{"compound": "TiMo₂VSi₄", "space_group": "Pmm2, #25", "method": "PBEsol+DMFT", "calculated electronic band gap [eV]": 0.00}
{"compound": "Mn₂FePt₉", "space_group": "P3̄m1, #164", "method": "DFT-PBEsol", "remark": "without LO-TO splitting", "highest phonon wavenumber at q = 0 (without LO–TO splitting) [cm⁻¹]": 215}